First-principles data

- Ti5In in P-62m: MGGAC calculated VBM–CBM gap 0.00 eV
- Sr₂CrTaO₆ in I4/m, No. 87: DFT (r2SCAN) (remark: not the ground state) magnetic moment 0.30 Bohr magnetons per atom
- Al₃PSb₂ in I4̄m2, No. 119, at a pressure of 6 GPa: HSE12s calculated direct gap E_g,dir 1.394 eV
- MgSc2Ir in Fm-3m: r2SCAN+SOC N(E) within ~0.2 eV of E_F 0.745 states/eV per atom, ⟨v_F⟩ 2.637 10⁵ m/s